1. magnesium zinc oxide Mg3ZnO4 in I4/mmm, no. 139, ε_biax = +1.2% in the (001) plane: PET-OMAD-S+D3(BJ) (machine-learned potential) strain energy per atom 2.677 meV/atom, average in-plane stress (tensile positive) 3.759 GPa
2. Si2CSn in Fmm2, +2% uniaxial strain along [001], other dimensions held: PET-OMat-S (machine-learned potential) strain energy per atom 4.020 meV/atom, σ (uniaxial, tension positive) 3.376 GPa